Simulation summary

With HSE06, we obtain for SrAsP in Pna21 a crystallographic density D_x of 3.631 g cm⁻³, an average nearest-neighbour interatomic distance of 2.551 Å, a unit cell dimension a of 10.84 Å, a unit-cell edge length b of 5.762 Å, a lattice constant c of 5.668 Å and an average distance from the Sr site to its 4 nearest neighbors of 3.100 Å.

With HSE06, we obtain for RbGeCl3 in Amm2 a crystallographic density D_x of 2.933 g cm⁻³, an average nearest-neighbour interatomic distance of 2.692 Å, a unit cell dimension a of 5.321 Å, a unit-cell edge length b of 10.45 Å, a lattice constant c of 10.78 Å and a minimum distance from Rb to any other atom of 3.443 Å.